Calculated properties

compound & symmetry & method & Hill-averaged shear modulus G_H [GPa] & Young's modulus (Voigt–Reuss–Hill average) [GPa] & largest normal-mode wavenumber at the simulation cell's Brillouin-zone center [cm⁻¹] & mixing energy relative to LuVO₄ and LaVO₄ in the I41/amd structure [meV atom⁻¹] & Poisson's ratio (Voigt–Reuss–Hill average) & polycrystalline longitudinal elastic wave velocity v_l [km/s] \\
\hline
tetragonal LaLuO₈V₂ & I4̄m2 & GGA-PBEsol & 43.28 & 116.7 & 898.1 & 25.80 & 0.348 & 5.842 \\